First-principles data

compound & space group & functional & remark & ΔH$_{mix}$ relative to CoSi$_{2}$ (I4/mcm) and RhSi$_{2}$ (I4/mcm) [meV per atom] \\
\hline
Co3RhSi8 & P422 & MS2 & doubtful: it includes the strain energy of another functional's geometry & 21.43 \\